r²SCAN+rVV10 gives an m-ZrO2 (100) slab in vacuum (P21/c, 6 cation layers) (H2O uptake: 4 per 28 Å² per face) (remark: not checked against measurements; some molecules are loosely bound and turn easily; sensitive to the arrangement of H; the k-mesh can miss a band edge) an E_vac − E_CBM(bulk) at the surface with the higher vacuum level of 3.62 eV and an electron affinity χ of the lower-E_vac face, referenced to the bulk conduction band minimum of 3.53 eV. one-shot HSE06 on r²SCAN+rVV10 orbitals and geometries gives an m-HfO2 (100) slab in vacuum (P21/c, 6 cation layers) (pristine surface, (2×1) cell) (remark: not checked against measurements; the k-mesh can miss a band edge) a depth of the bulk conduction band minimum below the mean vacuum level of the two faces of 2.92 eV.